Calculations on the protonolysis reaction SiH<sub>3</sub>F(g) + H<sub>2</sub>(g) → SiH<sub>4</sub>(g) + HF(g) with PW6B95-D3(BJ)//ωB97X-D3(BJ) yield a ΔH of reaction at 298 K of 113.0 kJ mol⁻¹.
With ωB97M-V//PBE0-D3(BJ), we obtain for the gas-phase reaction Ti(NEt2)(OMe)3 → Ti(OMe)3 + NEt2 (remark: not checked against measurements; unsure, as CCSD(T) disagrees) a free energy change ΔG for the reaction at 700 K, 1 bar of 130 kJ mol⁻¹.
With RPBE//r²SCAN+rVV10, we obtain for the reaction AsH3(g) + Cl* → AsH2* + HCl(g) (exchange with a surface group; the molecule's H atom bonds to the surface group's Cl atom, and the rest of the molecule stays on the surface) at a surface In atom on otherwise adsorbate-free InSb(110) surface (H bonded to a neighbouring Sb, A = 1.80 nm² per cell) (remark: not checked against measurements) an adsorption energy before reaction (negative if bound) of -0.08 eV, a reaction energy ΔE, separated reactants → separated products of 0.56 eV, an energy of the adsorbed products relative to the separated reactants, before desorption of 0.60 eV and an energy required to desorb the gaseous product of -0.04 eV.
With HSE06 ΔSCF, we obtain for a Ge atom (bonded to 3 Si at 2.40 to 2.49 Å; 2.1 Å from the defect's centre; 7.8 Å into the Si0.5Ge0.5 from the other interface) at a Si vacancy (charge -1; spin moment 1 μB; 7.7 Å into the Si0.5Ge0.5 from the interface) in a stack of pseudomorphic Si0.5Ge0.5 on Si(001) (remark: atoms' shifts narrowly missed their lab check; one small model of the interface; the mean of any spin-split line) a ΔE<sub>B</sub>(Ge 2p) with respect to the mean E<sub>B</sub> inside the Si<sub>0.5</sub>Ge<sub>0.5</sub> without the defect of -0.85 eV.
Calculations on O on N's site next to Ti on Al's site in wurtzite AlN (P63mc) (charge +1, spin 1/2, about Cs symmetry, nucleus: Ti with 3 N at 1.94 to 2.07 Å and 1 O at 2.10 Å, part of the defect and with the most spin) with r²SCAN on HSE06 geometries yield an integrated spin magnetization in the atom's Voronoi volume of 0.870 electrons.
Calculations on the reaction Cd(OCH3)* + F* + CH3OH(g) → Cd(OCH3)2* + HF(g) at a top Cd atom (originally bonded to 7 F) on CdF2(111) (1.50 nm² cell) with HSE06-D3(BJ)//r²SCAN+rVV10 (remark: not checked against measurements; a state may be metastable) yield a ΔE<sub>uptake</sub> of the ligand of 0.27 eV.
With r²SCAN+rVV10, we obtain for polar Pca2₁ Hf<sub>0.5</sub>Zr<sub>0.5</sub>O<sub>2</sub> with cation-site fractions of 6.25% Ge and 6.25% Ce (unstressed, one Hf<sub>14</sub>Zr<sub>14</sub>Ge<sub>2</sub>Ce<sub>2</sub>O<sub>64</sub> SQS, +P to −P along the lowest unconstrained path located, 32 f.u. switched) (remark: not checked against measurements; the path passes a structure below both polar states; its saddle is one of uniform reversal) a polarization reversal barrier of 6.5 meV per formula unit.
With binary-encounter-Bethe (BEB) theory on Hartree-Fock orbitals with an ωB97M-V threshold, we obtain for gaseous Nb(NMe2)3 (name: tris(dimethylamido)niobium) (remark: not checked against measurements) a total electron-impact ionization cross section at 8 eV of 0.417 Å².
With r2SCAN meta-GGA, we obtain for chlorine trapped by the nitrogen vacancy in CNTi<sub>2</sub> (I4<sub>1</sub>/amd) (Cl adjacent to 6 Ti, 8 C, 4 N (vacancy creation included, Cl<sub>2</sub>(g) reservoir, removed N to the pure element)) (remark: not checked against measurements) a heat of solution without zero-point correction of 3.44 eV and a ZPE-corrected solution energy of 3.48 eV.
Calculations on an O atom (bonded to 1 In and 3 Ga at 1.89 to 2.16 Å) in amorphous indium gallium oxide with an atomic In:Ga ratio of 3:1 (defect-free, melt-quenched sample 5) with r²SCAN with semicore states (remark: such values missed their lab check; a learned potential made the glass) yield a ¹⁷O quadrupolar coupling constant C_Q of 2.37 MHz.
Calculations on a surface O atom (bonded to 2 Hf, and to B of the adsorbate; 0.2 Å below the adsorbate-free surface's top heavy atom) beside intact adsorbed BF3 on HfO<sub>2</sub>(001) (monoclinic, fluorinated, bridging F: 7.6 nm⁻²) (adsorbate coverage of 0.95 per nm²) with PBEsol ΔSCF on r²SCAN+rVV10 geometries (remark: its lab check passed, but had no case like this; one of several forms of this termination; the surface is metastable, as it has a lower form) yield an E<sub>B</sub>(O 1s) (adsorbate-free surface E<sub>vac</sub> = 0, calibrated to one experimental line) of 537.52 eV and a binding energy offset of the oxygen 1s photoemission peak from the substrate's own peak of 1.01 eV.
Calculations on the removal of one surface atom as CoCl3(g) on Co(0001) surface carrying 14.3 adsorbed chlorine atoms per nm², with no termination before adsorption (surface area of 0.63 nm² per cell) with r²SCAN+rVV10 (remark: not checked against measurements; a rebuilt layer, which a real surface needn't reach; an upper bound) yield a lowest removal energy found among the sites, with any ligands supplied by the surface of 1.29 eV.